First-principles data

When Sc2MnS4Cl2 in No. 139 is calculated with r²SCAN+rVV10, the calculated band gap is 0.00 eV.
We ran DFT-PBE on Al2CS in No. 160 and found that its modulus of rigidity (Hill average) is 58.20 GPa, its E_VRH is 143.1 GPa, its elastic constant C11 is 217.7 GPa, its elastic constant C12 is 60.72 GPa and its elastic constant C13 is 30.37 GPa.
When LaAl3C3 in P63/mmc is calculated with PET-MAD-S 1.6 (machine-learned potential) (remark: without LO-TO splitting), the highest optical phonon frequency at Γ is 772 1/cm.
We ran DFT-PBEsol on PbCdSeTe in No. 160 (+1.6% uniaxial strain along [0001], other dimensions held) (remark: without LO-TO splitting) and found that its highest optical phonon frequency at Γ is 128 1/cm.
When ordered In0.25Ga0.75Se0.75S0.25 in No. 156 (+1.6% biaxial strain in the (0001) plane) is calculated with PBE+D3(BJ), the total energy per atom referenced to zero strain is 3.686 meV per atom and the avg. in-plane stress (+ = tension) is 1.532 GPa.
We ran DFT-HSE06 on a sheet of NiF2 and found that its calculated band gap is 6.11 eV.
We ran HSE06@PBE on GeSi2O6 in No. 5 (-1.2% uniaxial strain along [001]) and found that its calculated band gap is 6.68 eV.
We ran DFT-PBE on SrCu2B2O6 in No. 140 (+3% biaxial strain in the (100) plane, other dimensions held) (remark: not the ground state; doubtful) and found that its highest spin moment of any atom is 0.015 Bohr magnetons, its total energy per atom referenced to zero strain is 7.462 meV per atom and its avg. in-plane stress (+ = tension) is 4.506 GPa.
When Si4GeSn3 in Cm (+1.2% biaxial strain in the (001) plane) is calculated with PET-OMat-S (machine-learned potential), the total energy per atom referenced to zero strain is 2.315 meV per atom and the avg. in-plane stress (+ = tension) is 1.133 GPa.
We ran DFT-PBE on NaY2ScS4 in C2/m (-1.5% uniaxial strain along [010]) and found that its total energy per atom referenced to zero strain is 1.573 meV per atom and its uniaxial stress σ (positive in tension) is -1.593 GPa.
When Ni10Zn3Si3 in No. 38 (+1.5% biaxial strain in the (010) plane, other dimensions held) is calculated with DFT-PBEsol, the average DOS within approximately ±0.4 eV of the Fermi level is 0.534 states/eV per atom, the total energy per atom referenced to zero strain is 5.724 meV per atom and the avg. in-plane stress (+ = tension) is 5.684 GPa.
When Sc2AlN3 in No. 139 (+1.2% biaxial strain in the (110) plane) is calculated with DFT-PBE, the lattice parameter along the a axis is 3.133 Å, the unit cell dimension c is 13.22 Å, the crystal density is 4.066 g cm⁻³, the mean distance to the closest neighbouring atom is 2.124 Å, the shortest bond length from Al to its first coordination sphere is 2.106 Å and the first-shell Al bond distance (max.) is 2.237 Å.